Calculated properties

We ran DFT (PBEsol) on Au₃Cs₄I₁₃ [#204] and found that its average volume per atom is 42.5 Å3/atom.

We ran r2SCAN+U on TiRb₂F₆ [#164] and found that its average volume per atom is 16.0 Å3/atom.